According to SevenNet-0 (machine-learned potential), Cs4MgAs2 in R-3m, no. 166 has a C44 of 4.31 GPa, a ν_VRH of 0.307, a polycrystalline P-wave velocity of 1.994 km/s, a transverse acoustic velocity v_T in polycrystalline form of 1.051 km/s and a Debye temperature from elastic constants of 94.86 K. At the PET-OMat-S (machine-learned potential) level, Mg4GeTeSe4 in I4/m, no. 87 shows a C44 of 32.01 GPa, a ν_VRH of 0.228, a polycrystalline P-wave velocity of 4.721 km/s, a transverse acoustic velocity v_T in polycrystalline form of 2.803 km/s and a Debye temperature from elastic constants of 327.7 K. At the PET-OMat-S (machine-learned potential) level, ordered Zn0.25Cd0.5Hg0.25S in I-42m, no. 121 shows a C44 of 29.43 GPa, a ν_VRH of 0.334, a polycrystalline P-wave velocity of 4.013 km/s, a transverse acoustic velocity v_T in polycrystalline form of 2.003 km/s and a Debye temperature from elastic constants of 229.8 K. At the PET-MAD-S 1.6 (machine-learned potential) level, W4Nb5 in P-3m1, no. 164 shows a C44 of 53.26 GPa, a ν_VRH of 0.348, a polycrystalline P-wave velocity of 4.213 km/s, a transverse acoustic velocity v_T in polycrystalline form of 2.033 km/s and a Debye temperature from elastic constants of 263.8 K. At the DFT (PBEsol) level, ordered Ga0.5Al1.5NP in P3m1, no. 156 shows a C44 of 42.69 GPa, a ν_VRH of 0.305, a hardness (Vickers, empirical estimate) of 7.709 GPa, a polycrystalline P-wave velocity of 7.460 km/s, a transverse acoustic velocity v_T in polycrystalline form of 3.950 km/s and a Debye temperature from elastic constants of 529.9 K. According to MACE-MPA-0 (machine-learned potential), Ag3AsO3 in R3c has a C44 of 15.07 GPa, a ν_VRH of 0.368, a polycrystalline P-wave velocity of 3.133 km/s, a transverse acoustic velocity v_T in polycrystalline form of 1.433 km/s and a Debye temperature from elastic constants of 196.3 K. At the r2SCAN meta-GGA level, Co2CuAl4 in I4/mmm, no. 139 shows a C44 of 71.02 GPa, a ν_VRH of 0.268, a polycrystalline P-wave velocity of 6.385 km/s, a transverse acoustic velocity v_T in polycrystalline form of 3.596 km/s and a Debye temperature from elastic constants of 503.2 K. According to DFT (PBEsol), LuAgCuAl in F-43m, no. 216 has a C44 of 32.13 GPa, a ν_VRH of 0.385, a polycrystalline P-wave velocity of 3.932 km/s, a transverse acoustic velocity v_T in polycrystalline form of 1.703 km/s and a Debye temperature from elastic constants of 222.6 K. According to MACE-MPA-0 (machine-learned potential), ZrCo2P2 in I4/mmm, no. 139 has a C44 of 77.17 GPa, a ν_VRH of 0.326, a polycrystalline P-wave velocity of 6.558 km/s, a transverse acoustic velocity v_T in polycrystalline form of 3.334 km/s and a Debye temperature from elastic constants of 477.2 K. At the PET-OMat-S (machine-learned potential) level, MgPtGa in I4mm, no. 107 shows a C44 of 66.62 GPa and a ν_VRH of 0.355. According to HSE06 hybrid DFT, BiGa2FeO6 in R3 (remark: not the ground state) has a C44 of 61.92 GPa, a largest on-site spin moment of 4.173 Bohr magnetons, a ν_VRH of 0.319, a polycrystalline P-wave velocity of 5.920 km/s, a transverse acoustic velocity v_T in polycrystalline form of 3.055 km/s and a Debye temperature from elastic constants of 457.5 K. According to PET-OMAD-S (machine-learned potential), niobium monoselenide in P6_3/mmc, no. 194 has a C44 of 165.7 GPa, a ν_VRH of 0.268, a polycrystalline P-wave velocity of 5.743 km/s, a transverse acoustic velocity v_T in polycrystalline form of 3.234 km/s and a Debye temperature from elastic constants of 415.7 K. At the SevenNet-l3i5 (machine-learned potential) level, P4Te3 in R-3m (remark: doubtful: it relaxed to a cell whose proportions differ from the given one's by over 8%) shows a C44 of 11.10 GPa, a ν_VRH of 0.369, a polycrystalline P-wave velocity of 2.861 km/s, a transverse acoustic velocity v_T in polycrystalline form of 1.303 km/s and a Debye temperature from elastic constants of 149.3 K. According to PET-OMat-S+D3(BJ) (machine-learned potential), ordered Cd0.625Hg0.375S in P3m1, no. 156 has a C44 of 13.79 GPa, a ν_VRH of 0.376, a polycrystalline P-wave velocity of 3.679 km/s, a transverse acoustic velocity v_T in polycrystalline form of 1.639 km/s and a Debye temperature from elastic constants of 187.1 K. At the PET-OMat-S (machine-learned potential) level, SrPb2SnTe4 in P4/mmm, no. 123 shows a C44 of 10.26 GPa, a ν_VRH of 0.279, a polycrystalline P-wave velocity of 3.066 km/s, a transverse acoustic velocity v_T in polycrystalline form of 1.699 km/s and a Debye temperature from elastic constants of 171.3 K. According to SevenNet-l3i5 (machine-learned potential), MnRhPd6 in P4/mmm, no. 123 has a C44 of 91.98 GPa, a frequency of the highest optical mode at Γ in the computed cell of 207.3 1/cm, a ν_VRH of 0.334, a polycrystalline P-wave velocity of 4.658 km/s, a transverse acoustic velocity v_T in polycrystalline form of 2.328 km/s and a Debye temperature from elastic constants of 314.9 K.